First-principles data

- PbGe3Te4 (Pm, no. 6): revTPSS (remark: doubtful: the cells may differ in a second way, such as a distortion that only some of them made, so their differences needn't come from the stated change) calculated E_gap 0.50 eV
- Ca2CoCuN2 (Pmmm): DFT (PBEsol) V/N 14.6 A^3/atom
- MnNi6Al (P4/mmm, no. 123): r2SCAN meta-GGA ρ_calc 8.129 g/cc, mean NN distance 2.494 angstrom, lattice parameter a 3.548 angstrom, unit-cell edge length c 7.043 angstrom, mean distance between the aluminum site and the 12 closest atoms 2.496 angstrom
- Mn3Al2Si (Cmmm): DFT (PBEsol) lowest zone-centre optic mode frequency (negative when imaginary) 202.0 1/cm
- Cd7ZnSeTe7 (R3m, no. 160), +2% (0001) biaxial strain, out-of-plane dimension fixed: SG4 calculated E_gap 0.37 eV
- Hf2NbMo3 (R-3m, no. 166), (0001) plane strained biaxially by +2%: MVS density of electronic states g(E) within roughly 0.2 eV on either side of the Fermi level 0.536 states/eV per atom
- WTiCrC3 (P-6m2), P-6m2 order with 14% unlike pairs: r2SCAN meta-GGA V/N 9.8 A^3/atom
- SiO2 (silica) (C2/m, no. 12): HSE06 hybrid DFT lattice parameter a 12.86 angstrom, unit-cell edge length b 2.665 angstrom, unit-cell edge length c 4.271 angstrom, ρ_calc 4.094 g/cc, mean NN distance 1.764 angstrom, conventional-cell β 92.30 degrees [observed: SiO2 (phase not stated): density 2.65 g/cm³ (crystalline)]
- Sn2GeSi5 (Ima2): r2SCAN meta-GGA relative energy E_rel (reference: Amm2 ordering) 7.988 meV per atom
- V5Te8 (C2/m, no. 12): HSE06 hybrid DFT magnetic moment per atom 0.70 μB per atom
- NpSbS (P4/nmm, no. 129): DFT (PBEsol) density of electronic states g(E) within roughly 0.2 eV on either side of the Fermi level 2.136 states/eV per atom, near-E_F spin polarization 86.67 %, Hill shear modulus 55.80 GPa, isotropic Young's modulus in the Voigt–Reuss–Hill (VRH) scheme 137.0 GPa, elastic stiffness c11 156.5 GPa, elastic stiffness c12 92.13 GPa
- InB6Sb7 (R3): DFT (PBEsol) m_e* 0.31 mₑ